Computed values

Compound; Space group; Theory; net magnetic moment μ [μ_B/atom]
Al2BeO4; #62; r2SCAN; 0.0